oxidation of the Ge-Si bond of Ge(OH)3-SiH3, a molecular model of SiGe, by CH₃C(O)OOH with HF in aqueous solution, stepwise oxidation by 1 molar preassociated etchant with 3 added explicit waters; LC-ωPBE-D3(BJ)/SMD//B3LYP-D4 (remark: this method missed its lab check; the change with temperature is unreliable; ωB97M-V's barriers for Ge and SiGe are far above those from measured etch rates); log10 of the Eyring rate constant per bond (s⁻¹) at 80 °C and 1 M preassociated etchant 0.2
the aqueous oxidation of the Si-Si bond of SiHF2-SiH3 (a cluster model of silicon) by H2O2 with HCl, 3 further explicit waters, etchant at 1 mol/L, its parts already together, multistep oxidation; PBE0-D3(BJ)/SMD//B3LYP-D4 (remark: this method missed its lab check; the change with temperature is unreliable); log10 of the Eyring rate constant per bond (s⁻¹) at 80 °C and 1 M preassociated etchant 1.3